Calculated properties

Q: What does r²SCAN give for ordered Cd0.2Hg0.8Se (I-4, no. 82)?
A: The ρ is 7.364 g/cm³, the nearest-neighbor distance averaged over all atoms is 2.670 Å, the cell length a is 9.774 Å, the unit cell dimension c is 6.182 Å and the avg. NN distance at the Se site (4 neighbors) is 2.677 Å.

Task: estimate the r2SCAN+D3(BJ) result for TiRe3S4Se4 (P3m1, no. 156).
Answer: ρ 7.446 g/cm³, nearest-neighbor distance averaged over all atoms 2.433 Å, cell length a 3.329 Å, unit cell dimension c 24.41 Å and avg. NN distance at the Re site (6 neighbors) 2.449 Å

Task: estimate the PBEsol result for K2Au2ZrTe4 (C2, no. 5).
Answer: ρ 6.279 g/cm³, nearest-neighbor distance averaged over all atoms 2.887 Å, cell length a 12.26 Å, lattice parameter b 12.51 Å, unit cell dimension c 8.005 Å and ∠(a, c) of the conventional cell 112.4 °

Q: What does r²SCAN give for Hf2NiRh (P4/mmm, no. 123)?
A: The ρ is 13.12 g/cm³, the nearest-neighbor distance averaged over all atoms is 2.757 Å, the cell length a is 3.194 Å, the unit cell dimension c is 6.433 Å and the avg. NN distance at the Ni site (8 neighbors) is 2.741 Å.